At the r²SCAN+D3(BJ) level, C₄H₁₆Cl₆N₂Pt [Immm, #71] (uniaxial ε_[100] = -2.4%, ε⊥ = 0) (remark: doubtful) shows a hole effective mass (harmonic mean over directions) of 4.696 m₀. At the DFT-PBEsol level, GaAg₂In₆ [P-3m1, #164] shows a DOS within ~0.2 eV of EF of 0.389 states/eV per atom. According to BEEF-vdW, Cd₂CoC₁₀N₄O₈H₁₄Cl₄ [P-1, #2] has a magnetization M of 0.07 Bohr magnetons per atom. At the HISS+SOC level, SnNb₃Ge₅ [C2, #5] shows a DOS within ~0.2 eV of EF of 0.330 states/eV per atom. At the SevenNet-l3i5 (machine-learned potential) level, FeAuAs4 [P2/m] (remark: doubtful: it relaxed to a cell whose proportions differ from the given one's by over 8%) shows a formation energy of -0.14 eV per atom. At the rev-vdW-DF2 level, ordered AlI₀.₅Br₀.₅ [C2/m, #12] (keeping the Ga₂IBr lattice) shows a calculated VBM–CBM gap of 0.29 eV. According to DFT-HSE06, CoCdCsH₆ [P312, #149] has a cell length a of 4.786 Å, a length of lattice vector c of 6.311 Å, a mass density of 4.117 g/cm^3, an average nearest-neighbor distance of 1.745 Å, a minimum distance from H to its nearest neighbors of 1.543 Å and a distance from H to its farthest first-shell neighbor of 1.543 Å. According to optB88-vdW, W₂B [I4/mcm, #140] (applied [001]–[100] shear of +5.4%) has a DOS within ~0.2 eV of EF of 0.554 states/eV per atom.